HSE06-D3(BJ) gives the band of the torsion of OH bonded to Si (one mode per cell) at the reacting site before the step O-HfCl3* + H2Se → O-HfCl2(SeH)* + HCl (earlier: HfCl4 binds at O-H and loses Cl as HCl) on (101) surface of α-cristobalite SiO₂ with 4.9 Q³ silanols/nm² (A_cell = 1.6 nm²) (remark: not checked against measurements) an infrared intensity per cell for polarization perpendicular to the surface of 3.3 km/mol. DFT (PBEsol) predicts that the band of the Ni-C stretch of C bonded to Ni and O (one mode per cell) at the reacting site after the step Ni(CO)4 → Ni(CO)3* + CO* on bare Ru(0001) (1.0 nm² cell) (remark: not checked against measurements; the product may have lower forms) has an infrared intensity per cell for polarization perpendicular to the surface of 5.7 km/mol. DFT (PBEsol) predicts that the band of the bend of SiH bonded to three Si (the lower in wavenumber of 2 such; one mode per cell) at the reacting site after the step BH3(g) → BH2* + H* (at neighbouring atoms of two dimers in one row (bare Si and bare Si)) on otherwise H-covered Si(001)-2×1 (2.4 nm² cell) (remark: not checked against measurements; the product may have lower forms) has an infrared intensity per cell for polarization perpendicular to the surface of 0.1 km/mol. DFT (PBEsol) gives the band of the antisymmetric Mo-Cl stretch of Cl bonded to Hf and Mo (one mode per cell) at the reacting site after the step O-H* + MoOCl4 → O-MoOCl3* + HCl on hydroxylated monoclinic HfO₂(1̄11) slab carrying 2.3 bridging and 2.3 terminal OH groups per square nanometer (A_cell = 1.3 nm²) (remark: not checked against measurements; other bonds also changed, which the equation doesn't show; the product may have lower forms; less sure, as it couples to atoms that were held) an infrared intensity per cell for polarization perpendicular to the surface of 0.9 km/mol. rev-vdW-DF2 predicts that the band of the skeletal bend at C bonded to three C and Ru (2 modes per cell) at the reacting site after the step Ru(dmbd)(CO)3 → Ru(dmbd)(CO)2* + CO (dmbd = 2,3-dimethylbutadiene) on β-phase Si₃N₄ (0001) surface with areal densities of 6.0 NH₂/nm² and 6.0 NH/nm² (A_cell = 1.5 nm²) (remark: not checked against measurements; the product may have lower forms) has an infrared intensity per cell for polarization perpendicular to the surface of 0.2 km/mol. r²SCAN+rVV10 gives the band of the N-C stretch of CH3 bonded to N (mixed with the C-C stretch of CH3 bonded to C; the lower in wavenumber of 2 such; 3 modes per cell) at the reacting site after the step Ge-H* + Hf(NEtMe)4 → Ge-Hf(NEtMe)3* + HNEtMe on (2×1)-reconstructed Ge(100) surface with each dimer atom capped by a single H (A_cell = 1.3 nm²) (remark: not checked against measurements; the product may have lower forms) an infrared intensity per cell for polarization perpendicular to the surface of 17 km/mol.